Computed values

| crystal | symmetry | case | functional | remark | result |
|---|---|---|---|---|---|
| Hf$_{0.5}$Zr$_{0.5}$O$_{2}$:Li (Pca2₁, 6.25% cation-site substitution, 4.69% of O sites vacant for charge balance) | - | stress-free, one quasi-random Hf15Zr15Li2O61 cell | GGA-PBEsol | not checked against measurements; the polar phase is strongly distorted | a-axis length 5.200 angstrom; lattice constant b 5.044 angstrom; cell parameter c 5.085 angstrom |
| the reaction SiH2Cl2* → SiHCl2* + H* on Si-terminated Mo3Si(110) precovered with 14.8 F per nm² | - | 1.35 nm² cell | rev-vdW-DF2 | the layer has a lower arrangement that the search missed; the surface itself rearranges; counts from the reactant's rearranged layer; may include a further rebuilding of the surface | Si-H bond length in the transition state (breaking bond) 2.72 angstrom; magnitude of the imaginary frequency at the transition state in the rigid-slab approximation 366 1/cm; net atomic Bader charges summed over the adsorbate in the transition state -0.31 e; ΔZPE‡ (forward) -0.04 eV |
| a-Ga-Zn-O (cation ratio Ga:Zn = 2:1) | - | O atom (bonded to 2 Ga and 1 Zn; 3.66 Å from the defect) at an O vacancy holding one H (charge +1; as H on metal; the missing O was bonded to 3 Ga; nearest metals Ga at 1.6 Å, Ga at 2.7 Å, Ga at 3.2 Å, Ga at 3.4 Å and Zn at 3.4 Å) | r²SCAN | not checked against measurements; a learned potential made the glass; without the cell's charged background, about 0.2 eV higher per unit of positive charge; with the core hole its sign may differ | initial-state contribution to the O 1s binding energy shift from the average over O atoms in the defect-free film -0.03 eV; initial-state O 1s core-level shift (CLS) from the same atom's binding energy in the pristine structure 0.13 eV |
| otherwise hydrogen-terminated diamond (111) | - | reaction PH2* → PH* + H* (decomposition of an adsorbed fragment; the group's H moves to a surface C atom that is two bonds from its site) at two neighbouring top atoms (C-PH2 and bare C), 0.88 nm² cell | transition-state theory on r²SCAN+rVV10 | this method missed its lab check on barriers | base-10 logarithm of the rate constant in s⁻¹ for crossing the activation barrier at 700 °C 11.4; base-10 logarithm of the rate constant in s⁻¹ for crossing the activation barrier at 900 °C 11.7; base-10 logarithm of the rate constant in s⁻¹ for crossing the activation barrier at 1100 °C 11.9 |
| a-Ga-Zn-O (cation ratio Ga:Zn = 5:1) | - | Ga atom (bonded to 4 O; to 5 O without the defect; 3.02 Å from the defect) at interstitial H (charge -1; as H on metal; nearest metals Ga at 1.6 Å, Ga at 1.6 Å, Ga at 2.9 Å, Ga at 3.0 Å and Ga at 3.3 Å) | r²SCAN | such values missed their lab check; a learned potential made the glass; usually not the lowest form at this charge | C_Q(⁷¹Ga) -14.2 MHz; EFG asymmetry parameter η 0.59 |
| initially clean W(110) after adsorption of 14.2 N atoms per nm² | - | 0.85 nm² cell | RPBE//r²SCAN+rVV10 | a rebuilt layer, which a real surface needn't reach; r2SCAN+rVV10 missed its lab check on level shifts | work function 4.61 eV; work function shift with respect to the unmodified surface -0.03 eV |
| reaction Sc(Me-amd)3(g) + SiH4(g) → ScSi(s) + 3 C2H4(g) + 6 HCN(g) + 13/2 H2(g) | - | Me-amd: N,N'-dimethylacetamidinate | ωB97M(2) with measured sublimation enthalpies and rev-vdW-DF2's formation energy of the solid | the same calculation in ωB97M-V missed its lab check | reaction enthalpy ΔH at T = 298 K 11.88 eV |
| (101) surface of α-cristobalite SiO$_{2}$ with a single-silanol density of 4.9 nm⁻² | - | surface O atom (bonded to H and Si, and to Co of the adsorbate; donating an H bond to O; 0.3 Å below the adsorbate-free surface's top heavy atom) beside the adsorbed product of the step Co(CO)3(NO) → Co(CO)2(NO)* + CO, coverage 0.61 per nm² | r²SCAN on r²SCAN+rVV10 geometries | the product may have lower forms | net Bader charge of the oxygen atom in the ground state -1.47 e; net Bader charge of the core-ionized oxygen atom, core-hole charge included -0.90 e |
| baddeleyite-type hafnium(IV) oxide | - | Sn$_{\mathrm{Hf}}$-Ti$_{\mathrm{Hf}}$ associate, charge +1, spin 1/2, about C1 symmetry, nucleus: O with 1 Sn at 2.03 Å and 2 Hf at 2.07 to 2.18 Å, 2.8 Å from the atom with the most spin | r²SCAN on HSE06 geometries | in a test radical the isotropic part was over 25% off the all-electron value | isotropic ¹⁷O hyperfine constant A$_{iso}$ -5.71 MHz; anisotropic part b of the ¹⁷O hyperfine interaction (A∥ = a$_{iso}$ + 2b) -6.95 MHz |
| amorphous indium gallium zinc oxide with an atomic ratio of In:Ga:Zn = 2:1:2 | - | Ga atom (bonded to 5 O; 2.74 Å from the defect) at two interstitial H from a split H2 (charge 0; as one H on metal and a hydroxyl; the metals nearest to either H are In at 1.9 Å, Zn at 2.4 Å, Zn at 2.4 Å, Zn at 2.5 Å and Zn at 2.5 Å) | LAK on r²SCAN geometries | such values missed their lab check; a learned potential made the glass | C_Q(⁷¹Ga) 12.0 MHz |
| adsorbed AlH$_{2}$ on the Al-terminated ZrAl$_{3}$(110) slab in the D0₂₃ structure | - | - | RPBE//rev-vdW-DF2 | the same calculation in rev-vdW-DF2 missed its lab check | E$_{form}$ (ref. Al(s), H$_{2}$(g)) -0.18 eV |
| pristine Cu(110) after an uptake of 5.6 S atoms nm⁻² | - | recoil ejection of S from the surface, kick along the outward normal to the S atom, which has 5 S-Cu bonds to the surface and is outermost, 0.72 nm² cell at 0 K | r²SCAN molecular dynamics | not checked against measurements | estimated final outward KE of ejected S following a recoil of 5.351 eV 0.15 eV; estimated final outward KE of ejected S following a recoil of 7.299 eV 2.18 eV |
| surface-hydroxylated α-Al$_{2}$O$_{3}$(0001) with bridge-bonded OH at an areal density of 15.3 nm⁻² | - | band of the Al-O stretch of OH bonded to two Al (one mode per cell) at the reacting site after the step O-H* + SiMe3Cl → O-SiMe3* + HCl, 1.4 nm² cell | rev-vdW-DF2 | the product may have lower forms | bond length averaged over the stretching bonds 1.815 angstrom |
| N dangling bond (backed by two Si) with added H near the interface of SiO2 on Si3N4 (model 2) | - | 2.9 Å into the amorphous Si3N4 from interface 2 | HSE | one site in one model; a lower structure may be missing; not checked against measurements | DFT reaction energy of passivation against H$_{2}$ molecules, E$_{F}$ at mid-gap in amorphous Si$_{3}$N$_{4}$ (negative values exothermic) -1.76 eV |
| Si-Cl bond scission by HF in the halogen-etched Si model cluster Si(SiH$_{3}$)$_{3}$-Cl in water | - | no further explicit waters, etchant at 1 mol/L, direct path with no adduct | PBE0-D3(BJ)/SMD//B3LYP-D4 | this method missed its lab check | Gibbs energy change ΔG for forming the prereaction complex from the separated reactants at 25 °C 20.6 kJ mol⁻¹; Gibbs energy at 25 °C of the activated complex (forming Si···F, breaking Si···Cl, transfer of H) minus that of the isolated reactants 156.4 kJ mol⁻¹; Gibbs free energy of the product complex relative to the separated reactants at 25 °C 16.3 kJ mol⁻¹ |
| bare Pt(111) | - | ordered monolayer of the phosphonic acid C4H11O3P (R-PO(OH)2 → RPO3H* + ½ H2, R = butyl), 5 molecules per nm², 1 per cell | rev-vdW-DF2 | this kind of calculation missed its lab check; such tilts were far too large; includes a rearrangement of the surface | chain tilt θ$_{t}$ away from the perpendicular to the surface 38 ° |
| amorphous indium gallium zinc oxide with an atomic ratio of In:Ga:Zn = 2:3:1 | - | metal with the most spin at an O vacancy holding one H (charge 0; with one electron trapped on metals) | HSE06 on r²SCAN geometries | not checked against measurements; a learned potential made the glass; this method's Ga and In couplings were 30 to 70% too small in two measured radicals; the isotropic part lacks core polarization; such forms are almost never the stable ones; some sites may ionize in a larger cell; some sites have a separate and much higher structure than the next lower charge's | site-averaged isotropic hyperfine coupling constant of ⁶⁹Ga over 13 sites where that is Ga 2133 MHz; minimum isotropic hyperfine coupling constant of ⁶⁹Ga over 13 sites where that is Ga 860 MHz; highest ⁶⁹Ga Fermi-contact hyperfine coupling across 13 sites where that is Ga 3479 MHz; scatter (1σ) of the isotropic ⁶⁹Ga hyperfine coupling over 13 sites where that is Ga 965 MHz |
| NaCl | Fm-3m | in tension along [100], other stresses relaxed | r²SCAN | past the first instability in r2SCAN | minimum phonon frequency over q-points commensurate with a small supercell at a tensile strain of 10.6% (excluding acoustic modes at Γ, imaginary given as negative) -0.74 THz; minimum phonon frequency over q-points commensurate with a small supercell at a tensile strain of 11.2% (excluding acoustic modes at Γ, imaginary given as negative) -1.04 THz; minimum phonon frequency over q-points commensurate with a small supercell at a tensile strain of 11.9% (excluding acoustic modes at Γ, imaginary given as negative) -1.30 THz |
| gaseous FeBr(CO)2 | - | name: bromodicarbonyliron | binary-encounter-Bethe (BEB) theory on G0W0 levels//ωB97X-D3(BJ) | not checked against measurements; a ground state's spin is unsure | σ$_{max}$ (total electron-impact ionization) 14.0 Å²; electron impact energy at maximum σ$_{ion}$ 84 eV |
| amorphous In2O3 | - | O atom (bonded to 4 In; 3.88 Å from the defect) at interstitial H (charge -1; as a hydroxyl; nearest metals In at 2.4 Å, In at 2.5 Å, In at 2.7 Å, In at 2.9 Å and In at 2.9 Å) | LAK on r²SCAN geometries | such values missed their lab check; a learned potential made the glass; it may ionize in a larger cell; metals trap two of the electrons, and in HSE06 such forms are almost never as stable as charge +1; includes a lasting rearrangement of the glass | C_Q(¹⁷O) 2.88 MHz |
| CoSi$_{2}$(111) with Si–Co–Si trilayer termination and 12.8 O atoms nm⁻² adsorbed on the initially clean surface | - | reaction 1/2 O2(g) → O(surface), 1.10 nm² cell | r²SCAN+rVV10 | not checked against measurements; a rebuilt layer, which a real surface needn't reach | mean energy of reaction for building up this coverage from zero -4.14 eV; mean energy change of the reaction on going from 8.2 nm⁻² to this coverage -4.60 eV |
| cubic Ni$_{3}$Si (trinickel silicide) | Pm$\bar{3}$m, cubic | Be$_{\mathrm{Si}}$ center, rich limits set by the pure elements or spontaneous vacancies, ignoring other compounds | r²SCAN | not checked against measurements | defect formation energy of dissolved Be, Ni-rich chemical potentials, bulk Be reference -0.60 eV; defect formation energy of dissolved Be, Si-rich chemical potentials, bulk Be reference 1.14 eV |
| 2H-WSe2 | P63/mmc | Cl on Se's site next to interstitial H, 2H polytype, at the measured lattice, charge 0, Cs symmetry, local vibrational mode: the highest of 3, mainly a stretch of W-H | HSE | - | mode frequency (harmonic) 2394 1/cm |
| GaN (gallium mononitride) | - | P$_{\mathrm{N}}$-F$_{\mathrm{i}}$ associate, charge +3, C1 symmetry, local vibrational mode: the 2nd highest of 5, in a phonon gap | r²SCAN | its lab check passed, but had no case like this; the structure may be metastable in r2SCAN | mode frequency (harmonic) 482 1/cm |